transition-state theory on PBEsol with r2SCAN+rVV10's prefactor predicts that a single Pt adatom at a close-packed step of Cu(100) (remark: the same calculation in r2SCAN+rVV10 missed its lab check on barriers) has a rate per path of descending the step by a hop (25 °C) of 4.1e-15 s⁻¹, a rate per path of descending the step by a hop (100 °C) of 1e-09 s⁻¹, a rate per path of descending the step by a hop (250 °C) of 0.0014 s⁻¹ and a rate per path of descending the step by a hop (400 °C) of 3.5 s⁻¹.
transition-state theory on PBEsol predicts that an isolated Ru adatom at the B-type step (triangular microfacet) on Rh(111) (remark: the same calculation in r2SCAN+rVV10 missed its lab check on barriers; the adatom is metastable, as it's lower once it enters or rearranges the surface; functionals disagree on its spin) has a rate per path of descending the step by a hop (25 °C) of 120000 s⁻¹, a rate per path of descending the step by a hop (100 °C) of 3.3e+06 s⁻¹, a rate per path of descending the step by a hop (250 °C) of 1.4e+08 s⁻¹ and a rate per path of descending the step by a hop (400 °C) of 1.1e+09 s⁻¹.
transition-state theory on RPBE with r2SCAN+rVV10's prefactor gives a single Ir adatom at a B step (with a triangular microfacet), with Zn in every second site of its edge, of Ir(111) (remark: the same calculation in r2SCAN+rVV10 missed its lab check on barriers; the adatom is metastable, as it's lower once it enters or rearranges the surface; the added element's arrangement is assumed) a rate per path of descending the step by a hop (25 °C) of 2.6e-05 s⁻¹, a rate per path of descending the step by a hop (100 °C) of 0.064 s⁻¹, a rate per path of descending the step by a hop (250 °C) of 460 s⁻¹ and a rate per path of descending the step by a hop (400 °C) of 64000 s⁻¹.